Relaxed structures from a DFT study of interstitial H in amorphous In-Ge oxide (In:Ge = 5:1)

They can include metastable forms and reference structures, such as a clean host or a free molecule. Learned potentials proposed many of the starting structures, and made any amorphous part.

A periodic cell (Ge10HIn50O95, charge +1), relaxed in HSE06:
156
Lattice="12.7731 0 0 0 12.7731 0 0 0 12.7731" pbc="T T T"
In 1.244 0.588 0.133
In 4.217 2.02 0.079
O 4.205 4.227 0.275
O 4.697 6.697 0.299
O 3.214 9.385 0.349
O 6.085 1.055 0.472
O 0.602 4.052 0.604
In 9.284 5.072 0.627
O 6.132 8.948 0.623
O 0.866 11.333 0.734
O 12.126 1.13 0.765
O 11.048 6.255 0.813
Ge 4.487 8.313 0.847
O 10.121 3.241 0.954
O 7.398 3.863 1.039
In 9.171 11.134 1.064
In 8.54 1.947 1.333
O 9.513 9.011 1.429
In 0.346 5.988 1.525
In 2.887 11.257 1.612
In 7.835 7.793 1.71
O 9.643 0.243 1.836
In 11.987 3.093 1.761
In 0.178 9.788 1.98
O 7.37 11.226 2.11
O 4.102 2.389 2.182
O 1.893 0.625 2.259
In 6.22 0.186 2.373
In 3.694 4.585 2.38
O 11.255 10.874 2.443
O 8.518 5.968 2.506
O 0.613 7.848 2.521
O 4.103 8.157 2.57
O 4.46 11.873 2.726
O 2.327 6.104 2.755
In 11.43 0.161 2.895
O 2.053 9.824 3.022
O 7.335 1.851 3.128
O 5.468 5.453 3.059
Ge 2.321 7.93 3.125
Ge 2.776 1.785 3.199
In 7.263 4.19 3.167
O 12.149 4.912 3.151
O 11.943 2.048 3.5
O 2.115 3.417 3.475
O 7.018 8.375 3.465
O 9.323 3.782 3.659
In 10.142 5.672 3.824
In 10.442 9.537 3.849
In 7.092 10.41 4.004
In 5.33 7.366 4.14
O 10.696 7.558 4.193
O 6.375 12.432 4.563
O 3.478 1.191 4.69
O 9.016 10.659 4.699
In 0.723 4.426 4.759
O 2.99 7.768 4.821
In 4.344 11.93 4.796
O 10.171 0.588 4.935
In 10.428 2.664 4.913
O 12.262 9.503 4.879
O 12.696 12.39 4.864
O 5.21 9.754 4.989
O 6.674 3.615 5.07
In 7.234 1.478 5.438
O 0.659 6.435 5.582
O 6.358 6.474 5.732
In 0.88 10.695 5.724
O 9.295 5.868 5.834
O 11.842 3.769 5.923
O 2.816 11.236 5.89
Ge 11.445 0.051 5.988
In 11.733 7.78 6.028
O 4.26 4.466 6.156
Ge 5.949 4.787 6.155
Ge 2.008 7.367 6.248
In 3.708 2.389 6.466
O 8.92 2.636 6.517
O 1.828 3.559 6.466
O 7.359 9.448 6.479
In 8.191 7.49 6.61
Ge 5.63 9.724 6.714
O 5.604 1.461 6.808
O 9.951 8.724 6.812
In 8.993 10.8 6.833
O 1.089 8.748 6.88
O 10.979 11.491 7.012
O 8.092 0.011 7.155
O 5.222 11.342 7.268
O 11.797 1.146 7.367
In 8.935 4.647 7.425
In 0.124 2.96 7.531
O 2.91 6.768 7.565
O 2.609 1.162 7.743
O 6.798 4.537 7.682
O 5.205 8.369 7.653
O 0.884 11.383 7.871
In 3.034 11.904 7.861
In 2.688 4.841 8.106
O 11.548 7.123 8.11
In 6.248 0.135 8.289
In 9.161 1.537 8.293
O 0.572 5 8.259
O 8.593 6.56 8.48
O 4.057 3.368 8.599
O 10.16 3.589 8.803
In 1.11 9.505 8.914
O 8.969 10.229 8.87
In 11.933 12.146 8.865
In 10.301 8.648 8.971
O 3.164 10.075 9.001
Ge 12.648 6.29 9.173
O 7.347 2.04 9.303
In 5.971 3.63 9.415
O 0.821 2.395 9.491
In 4.612 8.577 9.556
O 11.843 10.106 9.641
O 3.997 12.718 9.641
O 10.145 0.307 9.661
In 3.12 1.859 9.744
H 0.415 1.583 9.851
O 0.723 7.631 9.891
O 6.989 12.227 10.097
O 2.332 4.622 10.339
Ge 10.58 4.145 10.424
O 11.912 5.345 10.492
In 8.006 6.593 10.501
O 6.635 8.213 10.531
In 8.902 11.468 10.454
O 6.304 5.21 10.7
O 3.399 7.55 10.778
O 9.754 7.867 10.822
O 12.683 0.048 10.872
O 5.097 2.286 10.93
O 1.526 10.229 10.976
In 3.394 11.255 10.987
O 5.103 10.144 11.052
O 11.488 2.871 11.191
O 9.214 4.833 11.211
In 6.864 1.135 11.279
In 0.767 3.688 11.346
Ge 6.561 9.495 11.72
In 12.393 10.839 11.682
In 10.817 0.941 11.84
O 2.271 2.083 11.786
In 3.278 5.723 11.765
In 1.649 8.317 11.782
O 7.979 10.408 12.046
O 8.751 1.222 12.113
O 10.399 11.516 12.069
In 10.61 8.002 12.648
O 1.613 6.545 12.728
O 7.812 6.58 12.748
O 12.424 8.992 12.746
O 3.255 12.502 12.67
In 6.152 5.148 12.77

A periodic cell (Ge10HIn50O95, charge +1), relaxed in r2SCAN:
156
Lattice="12.7731 0 0 0 12.7731 0 0 0 12.7731" pbc="T T T"
In 4.217 1.957 0.035
O 12.388 8.966 0.041
In 1.207 0.569 0.091
O 1.678 6.626 0.088
O 4.182 4.182 0.279
O 4.657 6.642 0.438
O 3.165 9.444 0.429
O 6.191 1.066 0.494
O 0.573 4.076 0.505
In 9.265 5.06 0.615
O 6.075 8.927 0.631
O 12.072 1.125 0.781
O 11.025 6.255 0.812
O 0.882 11.312 0.788
Ge 4.418 8.304 0.853
O 10.074 3.215 0.962
In 9.058 11.124 1.038
O 7.357 3.893 1.052
In 8.384 1.973 1.241
In 0.312 5.984 1.498
O 9.466 8.994 1.498
In 11.981 3.123 1.713
In 7.755 7.75 1.707
In 2.869 11.32 1.712
O 9.442 0.263 1.81
In 0.15 9.803 2.034
O 7.266 11.162 2.094
O 4.143 2.308 2.164
O 1.851 0.587 2.276
O 11.196 10.928 2.345
In 6.202 0.184 2.4
In 3.728 4.555 2.385
O 8.532 5.956 2.52
O 0.663 7.86 2.527
O 4.028 8.175 2.601
In 11.299 0.219 2.69
O 4.447 11.894 2.844
O 2.294 6.009 2.903
O 12.166 4.901 3.122
O 5.456 5.478 3.125
Ge 2.782 1.754 3.167
O 7.286 1.898 3.166
In 7.279 4.226 3.201
Ge 2.32 7.814 3.188
O 1.976 9.914 3.233
O 11.997 2.01 3.439
O 2.127 3.39 3.42
O 7.03 8.342 3.496
O 9.35 3.75 3.692
In 10.325 9.483 3.667
In 10.175 5.649 3.844
In 7.069 10.383 4.025
O 10.801 7.554 4.122
In 5.296 7.42 4.204
O 9.031 10.689 4.615
O 6.462 12.424 4.581
O 3.441 1.21 4.699
In 0.777 4.465 4.729
O 12.17 9.707 4.743
O 10.507 0.4 4.861
In 10.509 2.574 4.878
O 2.995 7.787 4.889
In 4.446 12.061 4.944
O 5.183 9.683 5.01
O 6.669 3.67 5.11
In 1.21 10.423 5.243
In 7.255 1.544 5.392
O 0.47 12.573 5.388
O 0.65 6.493 5.545
O 9.285 5.907 5.801
O 6.365 6.52 5.774
H 1.163 0.227 5.941
O 11.854 3.791 5.874
O 2.905 11.207 5.923
In 11.754 7.92 5.979
Ge 11.611 12.761 6.128
O 4.249 4.544 6.225
Ge 5.945 4.841 6.197
Ge 1.991 7.354 6.31
O 8.973 2.614 6.435
O 1.824 3.617 6.449
O 7.384 9.505 6.398
In 3.694 2.44 6.456
In 8.187 7.531 6.596
O 5.573 1.404 6.706
O 9.954 8.766 6.744
Ge 5.655 9.71 6.729
O 1.067 8.817 6.79
In 9.076 10.825 6.755
O 8.188 0.027 7.082
O 11.087 11.443 7.108
O 5.251 11.349 7.258
O 11.68 1.224 7.415
In 8.942 4.649 7.369
O 2.546 1.071 7.53
In 0.07 3.077 7.574
O 6.81 4.542 7.714
O 2.898 6.827 7.658
O 5.323 8.345 7.699
In 3.041 11.845 7.91
O 11.593 7.266 8.094
O 0.942 11.501 8.121
In 6.354 0.157 8.211
In 9.276 1.535 8.242
In 2.669 4.848 8.164
O 0.557 5.153 8.167
O 8.639 6.595 8.459
O 3.998 3.28 8.6
O 10.188 3.611 8.747
O 8.893 10.215 8.801
In 1.031 9.566 8.922
In 10.273 8.682 8.96
O 3.143 10.001 9.003
In 12.042 12.29 9.017
O 7.362 1.996 9.185
Ge 12.639 6.369 9.174
O 0.851 2.507 9.389
In 5.935 3.577 9.408
In 2.831 1.792 9.604
In 4.575 8.545 9.561
O 10.165 0.305 9.694
O 11.768 10.148 9.711
O 3.858 12.746 9.688
O 0.737 7.684 9.928
O 6.985 12.176 10.046
O 2.283 4.751 10.329
Ge 10.555 4.177 10.392
In 8.915 11.421 10.419
O 11.864 5.405 10.457
In 7.977 6.596 10.466
O 6.586 8.196 10.539
O 6.252 5.226 10.65
O 9.702 7.902 10.825
O 3.452 7.6 10.94
O 5.188 2.301 10.966
O 1.489 10.255 11.012
In 3.348 11.262 11.047
O 12.673 0.02 11.069
O 5.071 10.17 11.052
In 6.872 1.096 11.218
O 11.434 2.9 11.179
In 0.745 3.601 11.225
O 9.166 4.835 11.177
Ge 6.509 9.485 11.722
In 12.326 10.805 11.749
In 10.784 0.967 11.827
O 2.256 2.071 11.77
In 3.245 5.713 11.823
In 1.636 8.354 11.822
O 8.742 1.306 12.023
O 7.952 10.371 12.032
O 10.326 11.514 12.096
In 6.118 5.124 12.718
O 7.791 6.571 12.733
In 10.553 8.005 12.655
O 3.291 12.537 12.736

A periodic cell (Ge10HIn50O95, charge +1), relaxed in HSE06:
156
Lattice="12.7731 0 0 0 12.7731 0 0 0 12.7731" pbc="T T T"
In 1.186 0.601 0.039
In 4.225 1.939 0.012
O 1.688 6.669 0.145
O 12.401 8.975 0.055
O 4.195 4.176 0.278
O 4.652 6.647 0.441
O 3.154 9.457 0.447
O 6.212 1.071 0.495
O 0.518 4.108 0.468
In 9.261 5.089 0.619
O 6.045 8.927 0.637
O 12.057 1.149 0.734
O 0.853 11.368 0.676
O 11.011 6.302 0.801
Ge 4.389 8.305 0.854
O 10.05 3.253 0.983
In 9.048 11.124 1.019
O 7.352 3.914 1.067
In 8.392 1.979 1.23
In 0.261 6.001 1.467
O 9.465 9.018 1.478
In 11.963 3.134 1.683
In 7.774 7.769 1.704
In 2.842 11.424 1.707
O 9.455 0.253 1.778
In 0.238 9.85 1.982
O 4.133 2.283 2.149
O 7.293 11.171 2.118
O 1.837 0.63 2.225
In 6.232 0.184 2.398
In 3.793 4.446 2.399
O 11.264 10.92 2.379
O 8.55 5.984 2.527
In 11.309 0.22 2.644
O 0.803 7.906 2.566
O 3.975 8.121 2.605
O 4.47 11.927 2.804
O 2.277 5.813 2.869
O 12.172 4.923 3.106
O 5.452 5.459 3.144
Ge 2.785 1.721 3.174
O 7.319 1.881 3.162
In 7.314 4.241 3.197
Ge 2.379 7.52 3.191
O 1.835 10.341 3.221
O 11.959 2.015 3.387
O 2.148 3.336 3.466
O 6.99 8.364 3.455
O 9.365 3.793 3.711
In 10.399 9.523 3.707
In 10.181 5.681 3.867
In 7.084 10.388 4.035
O 10.826 7.576 4.141
In 5.327 7.411 4.208
O 9.03 10.643 4.644
O 6.439 12.415 4.592
O 3.462 1.168 4.688
In 0.779 4.428 4.716
O 10.543 0.409 4.848
In 10.498 2.568 4.852
O 3.011 7.688 4.863
O 12.142 9.731 4.889
In 4.42 11.998 4.887
O 5.207 9.683 5.028
O 6.708 3.675 5.09
In 1.197 10.484 5.229
In 7.238 1.544 5.386
O 0.664 6.472 5.523
O 0.489 12.627 5.471
O 11.87 3.748 5.838
O 9.281 5.909 5.822
O 6.359 6.502 5.78
O 2.928 11.167 5.944
In 11.767 7.931 6.01
Ge 11.609 0.014 6.143
H 1.16 0.244 6.073
O 4.262 4.473 6.177
Ge 5.94 4.816 6.173
Ge 1.995 7.32 6.309
O 8.974 2.596 6.424
O 7.385 9.479 6.438
In 3.693 2.413 6.45
O 1.82 3.604 6.46
In 8.192 7.518 6.64
O 5.603 1.439 6.732
O 9.95 8.749 6.788
O 1.116 8.791 6.783
Ge 5.663 9.713 6.752
In 9.078 10.803 6.775
O 8.203 0.013 7.083
O 11.064 11.479 7.118
O 5.269 11.34 7.299
O 11.667 1.237 7.433
In 8.904 4.628 7.359
O 2.562 1.045 7.517
In 0.064 3.075 7.554
O 2.914 6.755 7.623
O 6.787 4.515 7.695
O 5.298 8.357 7.715
In 3.047 11.82 7.915
O 11.608 7.289 8.108
O 0.941 11.486 8.13
In 6.386 0.155 8.191
In 9.271 1.532 8.235
In 2.628 4.815 8.195
O 0.532 5.155 8.159
O 8.606 6.553 8.472
O 3.976 3.283 8.626
O 10.139 3.621 8.753
O 8.913 10.218 8.82
In 1.05 9.554 8.91
In 10.291 8.697 8.981
O 3.143 9.983 9.009
In 12.018 12.252 9.003
O 7.369 2.002 9.182
Ge 12.64 6.37 9.176
O 0.873 2.554 9.362
In 5.927 3.567 9.401
In 2.805 1.772 9.579
In 4.569 8.543 9.577
O 10.146 0.292 9.682
O 11.787 10.132 9.711
O 3.777 12.728 9.709
O 0.75 7.676 9.924
O 6.983 12.202 10.042
Ge 10.539 4.188 10.382
O 2.24 4.805 10.36
O 11.845 5.41 10.435
In 8.891 11.425 10.423
In 7.974 6.599 10.474
O 6.578 8.194 10.564
O 6.283 5.198 10.656
O 9.701 7.912 10.83
O 12.648 0.025 11.022
O 5.21 2.292 10.968
O 3.457 7.589 10.96
O 1.491 10.237 10.999
O 5.058 10.167 11.055
In 3.334 11.25 11.067
In 6.892 1.113 11.214
O 11.422 2.905 11.15
In 0.73 3.606 11.206
O 9.181 4.863 11.197
Ge 6.485 9.484 11.738
In 12.336 10.814 11.732
In 10.78 0.962 11.782
O 2.246 2.089 11.752
In 1.647 8.353 11.811
In 3.218 5.713 11.867
O 8.754 1.327 12.02
O 7.914 10.392 12.035
O 10.318 11.494 12.078
In 10.553 8.052 12.65
In 6.118 5.13 12.712
O 7.779 6.579 12.748
O 3.29 12.568 12.717

A periodic cell (Ge10HIn50O95, charge +1), relaxed in r2SCAN:
156
Lattice="12.7731 0 0 0 12.7731 0 0 0 12.7731" pbc="T T T"
O 12.418 8.966 0.001
In 4.243 1.954 0.085
O 1.701 6.588 0.098
In 1.238 0.558 0.168
O 3.375 12.582 0.216
O 4.21 4.179 0.278
O 4.672 6.675 0.381
O 3.224 9.495 0.366
O 6.211 1.08 0.494
O 0.569 4.059 0.518
In 9.266 5.066 0.626
O 6.089 8.96 0.593
O 0.982 11.282 0.724
O 12.1 1.086 0.81
O 11.023 6.257 0.84
Ge 4.441 8.327 0.835
O 10.099 3.219 0.924
O 7.386 3.868 1.024
In 9.113 11.135 1.037
In 8.459 1.944 1.241
In 0.328 5.963 1.534
O 9.477 9.002 1.49
In 11.984 3.09 1.725
In 7.752 7.794 1.706
O 9.548 0.252 1.828
In 0.203 9.812 2.018
In 2.878 11.376 1.951
O 7.306 11.149 2.083
O 4.109 2.332 2.202
In 6.254 0.169 2.399
O 1.819 0.571 2.391
In 3.665 4.554 2.367
O 11.252 10.909 2.355
O 8.467 5.971 2.51
O 0.627 7.848 2.508
O 4.044 8.177 2.565
In 11.371 0.178 2.859
O 2.301 6.058 2.889
O 4.505 11.983 2.997
O 7.321 1.894 3.129
O 12.15 4.879 3.145
O 5.437 5.429 3.06
Ge 2.772 1.765 3.229
In 7.245 4.19 3.165
Ge 2.301 7.904 3.175
O 2.017 9.838 3.174
O 2.089 3.396 3.435
O 11.968 2.045 3.486
O 6.923 8.354 3.476
O 9.319 3.759 3.645
In 10.398 9.469 3.678
In 10.125 5.648 3.8
In 7.092 10.373 4.032
In 5.249 7.309 4.142
O 10.746 7.515 4.103
O 9.08 10.666 4.598
O 6.637 12.421 4.584
O 3.438 1.248 4.764
In 0.767 4.431 4.764
O 12.221 9.499 4.761
O 10.174 0.587 4.908
In 10.5 2.69 4.896
O 3.033 7.766 4.869
O 12.767 12.454 4.928
O 6.711 3.648 5.102
O 5.099 9.871 5.062
In 4.634 12.19 5.109
In 7.416 1.526 5.352
O 0.678 6.442 5.554
O 6.364 6.499 5.731
H 2.305 12.546 5.688
O 9.303 5.915 5.819
In 0.762 10.655 5.76
O 2.667 11.64 5.776
O 11.869 3.811 5.945
Ge 11.443 0.066 5.993
In 11.71 7.766 5.969
O 4.279 4.523 6.18
Ge 5.976 4.814 6.185
Ge 2.014 7.347 6.281
O 7.372 9.536 6.313
In 3.758 2.452 6.505
O 8.976 2.674 6.487
O 1.85 3.551 6.49
O 5.624 1.302 6.578
In 8.143 7.529 6.601
Ge 5.653 9.72 6.733
In 9.09 10.789 6.743
O 1.023 8.737 6.821
O 9.941 8.723 6.751
O 11.084 11.456 7.004
O 8.26 0.025 7.102
O 5.203 11.368 7.293
O 11.68 1.195 7.386
In 8.957 4.68 7.411
In 0.103 3.017 7.607
O 2.931 6.791 7.618
O 2.853 1 7.682
O 6.814 4.55 7.721
O 5.511 8.336 7.728
O 0.911 11.378 7.877
O 11.542 7.165 8.098
In 3.065 11.767 8.078
In 6.438 0.178 8.161
In 2.665 4.832 8.185
O 0.558 5.098 8.196
In 9.323 1.558 8.26
O 8.622 6.613 8.476
O 4.045 3.306 8.606
O 3.117 9.762 8.613
O 10.187 3.603 8.782
O 8.91 10.2 8.794
In 10.263 8.637 8.948
In 1.053 9.45 8.898
In 12.046 12.242 8.921
O 7.37 1.999 9.198
Ge 12.602 6.299 9.187
O 0.936 2.445 9.402
In 5.953 3.583 9.436
In 4.552 8.515 9.508
O 11.826 10.118 9.629
O 10.188 0.271 9.674
In 2.948 1.77 9.717
O 0.685 7.615 9.944
O 6.971 12.174 10.008
O 3.51 12.547 9.974
O 2.309 4.691 10.347
Ge 10.557 4.129 10.438
In 8.916 11.424 10.407
O 11.872 5.344 10.497
In 7.983 6.591 10.49
O 6.583 8.175 10.527
O 6.263 5.201 10.691
O 9.723 7.89 10.833
O 5.1 2.18 10.901
O 3.415 7.569 10.871
O 1.564 10.171 10.921
O 5.066 10.162 10.953
O 12.699 12.746 10.998
In 6.871 1.07 11.223
O 11.451 2.83 11.172
In 0.761 3.549 11.241
O 9.166 4.812 11.197
In 3.351 11.164 11.466
Ge 6.508 9.492 11.669
In 12.388 10.78 11.684
In 10.831 0.893 11.835
In 3.268 5.699 11.807
In 1.609 8.287 11.807
O 2.268 2.052 11.857
O 8.762 1.197 12.029
O 7.932 10.405 12.007
O 10.367 11.451 12.069
O 7.801 6.589 12.736
In 10.574 8.006 12.667
In 6.134 5.151 12.767

A periodic cell (Ge10HIn50O95, charge +1), relaxed in HSE06:
156
Lattice="12.7731 0 0 0 12.7731 0 0 0 12.7731" pbc="T T T"
In 4.236 1.959 0.082
O 1.685 6.605 0.098
In 1.237 0.562 0.174
O 3.363 12.572 0.208
O 4.213 4.192 0.278
O 4.684 6.687 0.347
O 3.24 9.477 0.354
O 6.193 1.08 0.484
O 0.542 4.071 0.514
In 9.271 5.077 0.625
O 6.098 8.954 0.586
O 0.975 11.297 0.706
O 12.097 1.096 0.779
O 11.021 6.272 0.835
Ge 4.455 8.326 0.835
O 10.09 3.235 0.947
O 7.394 3.877 1.015
In 9.086 11.121 1.01
In 8.475 1.942 1.226
In 0.322 5.97 1.538
O 9.479 9.016 1.46
In 11.976 3.095 1.717
In 7.781 7.796 1.712
O 9.548 0.224 1.795
In 2.883 11.398 1.946
In 0.231 9.8 1.965
O 7.308 11.159 2.093
O 4.077 2.349 2.191
In 6.264 0.174 2.389
O 1.825 0.582 2.385
In 3.662 4.542 2.368
O 11.31 10.895 2.408
O 8.486 5.975 2.513
O 0.627 7.849 2.522
O 4.061 8.149 2.558
In 11.353 0.174 2.828
O 2.317 6.063 2.845
O 5.448 5.392 3.038
O 4.501 12.025 2.983
O 7.348 1.889 3.099
In 7.278 4.177 3.143
O 2.04 9.824 3.105
Ge 2.766 1.77 3.236
O 12.154 4.885 3.152
Ge 2.314 7.899 3.156
O 11.945 2.025 3.449
O 6.896 8.363 3.449
O 2.087 3.397 3.458
O 9.341 3.78 3.668
In 10.448 9.499 3.73
In 10.13 5.664 3.816
In 7.089 10.379 4.028
In 5.277 7.244 4.098
O 10.722 7.535 4.139
O 9.06 10.624 4.623
O 6.636 12.447 4.571
O 3.431 1.247 4.765
In 0.762 4.428 4.778
O 3.026 7.754 4.847
O 10.22 0.575 4.905
In 10.504 2.673 4.883
O 12.218 9.492 4.861
O 0.037 12.446 4.984
O 6.761 3.652 5.076
O 5.141 9.959 5.07
In 4.637 12.197 5.093
In 7.4 1.539 5.346
O 0.668 6.438 5.563
O 6.363 6.481 5.72
H 2.31 12.528 5.672
O 9.31 5.909 5.842
In 0.771 10.653 5.817
O 2.682 11.635 5.79
O 11.894 3.749 5.932
Ge 11.469 0.065 6.007
In 11.7 7.758 5.999
O 4.303 4.468 6.101
Ge 5.981 4.791 6.152
Ge 2.021 7.333 6.266
O 7.373 9.509 6.365
In 3.756 2.454 6.508
O 8.98 2.649 6.479
O 1.855 3.557 6.51
O 5.634 1.316 6.577
In 8.152 7.515 6.627
Ge 5.66 9.747 6.742
O 1.077 8.73 6.844
O 9.932 8.716 6.792
In 9.084 10.78 6.762
O 11.066 11.471 7.016
O 8.257 0.014 7.114
O 5.208 11.379 7.326
O 11.709 1.181 7.399
In 8.926 4.658 7.405
In 0.125 2.989 7.602
O 2.937 6.727 7.573
O 2.898 1.006 7.702
O 6.796 4.515 7.692
O 5.428 8.361 7.704
O 0.911 11.374 7.898
O 11.539 7.183 8.11
In 3.066 11.777 8.092
In 6.44 0.189 8.152
In 2.617 4.821 8.23
O 0.523 5.086 8.205
In 9.296 1.556 8.262
O 8.578 6.568 8.478
O 4.032 3.338 8.617
O 3.115 9.794 8.674
O 10.131 3.599 8.796
O 8.935 10.22 8.816
In 1.068 9.45 8.911
In 12.024 12.226 8.919
In 10.282 8.666 8.969
O 7.349 2.008 9.196
Ge 12.587 6.299 9.188
O 0.967 2.471 9.403
In 5.942 3.593 9.429
In 4.553 8.527 9.517
O 11.841 10.113 9.629
O 10.171 0.278 9.664
In 2.958 1.775 9.724
O 0.684 7.609 9.932
O 6.965 12.209 10.006
O 3.458 12.55 9.994
Ge 10.543 4.132 10.431
O 2.278 4.709 10.38
In 8.895 11.45 10.407
O 11.841 5.353 10.48
In 7.985 6.591 10.496
O 6.589 8.181 10.526
O 6.292 5.181 10.697
O 3.405 7.547 10.84
O 9.724 7.891 10.829
O 5.09 2.185 10.901
O 1.557 10.161 10.94
O 5.062 10.156 10.963
O 12.67 12.738 10.973
In 6.863 1.09 11.222
O 11.444 2.837 11.157
In 0.755 3.54 11.249
O 9.177 4.825 11.213
In 3.344 11.155 11.463
Ge 6.503 9.489 11.671
In 12.384 10.787 11.675
In 10.829 0.893 11.811
In 3.252 5.707 11.829
In 1.618 8.278 11.784
O 2.26 2.05 11.872
O 8.758 1.213 12.02
O 7.907 10.431 11.996
O 10.355 11.453 12.056
O 7.799 6.591 12.748
In 10.577 8.008 12.658
In 6.137 5.153 12.764
O 12.409 8.976 12.758

A periodic cell (Ge10HIn50O95, charge -1), relaxed in r2SCAN:
156
Lattice="12.7731 0 0 0 12.7731 0 0 0 12.7731" pbc="T T T"
O 12.421 8.94 0.008
In 1.225 0.536 0.096
In 4.217 1.956 0.061
O 1.678 6.587 0.051
O 4.184 4.18 0.258
O 4.723 6.614 0.332
O 3.254 9.358 0.322
O 6.117 1.026 0.493
O 0.6 4.078 0.55
In 9.304 5.055 0.644
O 6.126 8.913 0.612
O 12.109 1.095 0.83
O 11.05 6.248 0.839
Ge 4.492 8.245 0.825
O 0.927 11.276 0.8
O 10.152 3.236 1.016
O 7.395 3.844 1.081
In 9.124 11.105 1.086
In 8.511 1.981 1.374
In 0.343 6.03 1.545
O 9.409 8.911 1.491
In 2.963 11.158 1.542
In 7.729 7.694 1.73
In 12.057 3.078 1.779
O 9.521 0.255 1.889
O 7.305 11.184 2.111
O 1.971 0.76 2.195
O 4.238 2.417 2.2
O 11.034 10.815 2.272
In 6.217 0.194 2.405
In 3.736 4.643 2.354
In 0.207 10.009 2.386
O 0.637 7.934 2.534
O 8.545 5.925 2.554
O 4.142 8.111 2.554
O 4.435 11.898 2.723
O 2.318 6.111 2.801
In 11.335 0.129 2.877
O 5.495 5.492 3.101
Ge 2.347 7.941 3.135
O 2.229 9.805 3.088
H 1.075 12.592 3.128
Ge 2.877 1.861 3.183
O 7.307 1.866 3.209
In 7.279 4.206 3.227
O 12.193 4.909 3.162
O 12.008 2.019 3.526
O 2.193 3.476 3.479
O 7.033 8.345 3.526
O 0.421 11.962 3.54
O 9.345 3.708 3.72
In 10.284 9.409 3.662
In 10.187 5.601 3.884
In 7.074 10.398 4.034
In 5.289 7.405 4.217
O 10.764 7.512 4.199
O 9.031 10.655 4.646
O 6.343 12.41 4.588
O 3.477 1.198 4.691
O 12.218 9.664 4.679
In 0.753 4.469 4.794
In 4.299 11.906 4.793
O 3.044 7.755 4.851
O 10.425 0.427 4.978
In 10.5 2.55 4.95
O 5.159 9.731 5.007
O 6.621 3.642 5.113
In 7.214 1.495 5.455
O 0.674 6.515 5.558
In 0.752 11.016 5.588
O 9.221 5.859 5.808
O 6.352 6.513 5.788
O 11.824 3.815 5.933
O 2.749 11.21 5.873
In 11.797 7.947 5.995
O 4.228 4.549 6.226
Ge 5.929 4.831 6.201
Ge 11.683 12.743 6.166
Ge 2 7.453 6.272
O 7.36 9.492 6.408
In 3.684 2.427 6.468
O 8.927 2.613 6.481
O 1.809 3.596 6.476
In 8.205 7.521 6.605
Ge 5.636 9.737 6.73
O 5.586 1.502 6.828
O 1.008 8.849 6.815
O 9.964 8.777 6.768
In 9.022 10.831 6.795
O 8.078 0.018 7.116
O 5.206 11.36 7.265
O 10.886 11.588 7.283
In 8.931 4.627 7.407
O 11.601 1.264 7.503
O 2.557 1.11 7.605
In 0.064 3.035 7.621
O 2.869 6.87 7.635
O 6.793 4.548 7.717
O 5.286 8.359 7.675
In 3.025 11.878 7.846
O 0.893 11.467 8.041
In 2.659 4.883 8.136
O 11.553 7.231 8.109
In 9.297 1.478 8.236
O 0.544 5.132 8.179
In 6.266 0.171 8.305
O 8.625 6.577 8.472
O 3.998 3.33 8.612
O 10.19 3.61 8.778
In 1.038 9.546 8.93
O 8.83 10.166 8.852
In 10.278 8.689 8.99
O 3.151 10.04 8.978
In 12.003 12.286 9.05
O 7.404 2.005 9.248
Ge 12.623 6.351 9.179
O 0.867 2.491 9.444
In 5.946 3.553 9.393
In 4.572 8.539 9.548
In 2.878 1.825 9.638
O 3.953 12.763 9.621
O 11.778 10.144 9.729
O 10.132 0.32 9.786
O 0.716 7.67 9.928
O 6.988 12.2 10.111
O 2.281 4.729 10.318
Ge 10.569 4.151 10.419
In 8.917 11.418 10.442
O 11.877 5.38 10.479
In 8.003 6.573 10.493
O 6.6 8.164 10.534
O 6.289 5.191 10.644
O 3.404 7.579 10.859
O 9.721 7.872 10.852
In 3.384 11.256 10.946
O 5.192 2.307 10.975
O 1.513 10.25 10.994
O 5.109 10.152 11.015
O 12.683 12.764 11.08
O 11.444 2.877 11.214
O 9.186 4.811 11.214
In 6.915 1.136 11.278
In 0.754 3.601 11.268
Ge 6.548 9.472 11.699
O 2.284 2.061 11.796
In 3.259 5.712 11.782
In 1.601 8.344 11.842
In 12.352 10.782 11.81
In 10.799 0.948 11.9
O 7.977 10.361 12.046
O 8.756 1.313 12.149
O 10.34 11.507 12.118
In 6.152 5.037 12.703
In 10.595 8.011 12.69
O 3.295 12.486 12.655
O 7.784 6.51 12.755
